[EAM (force field)] Al3 Pb1 (Pm-3m) (remark: doubtful: the cell and its end members may not have kept one structure): mixing enthalpy (reference states: Pb and Al, both in space group Fm-3m) = 225.1 meV per atom